Calculated properties

Crystal & Functional & Remark & Segregation energy referenced to the identical defect in bulk CoSi2 (negative values favor segregation) [eV] \\
\hline
diffusion of the interstitial B along the Σ11 (113)[1-10] symmetric tilt grain boundary in fluorite CoSi2 & RPBE & not checked against measurements; the defect's lowest form includes an antisite, and might come apart; some host atoms leave their sites in the lowest form & -0.15 \\